Calculated properties

| compound | space group | theory | bulk modulus B [GPa] |
|---|---|---|---|
| NaBa5Ir4O18 | P1 | r²SCAN | 61 |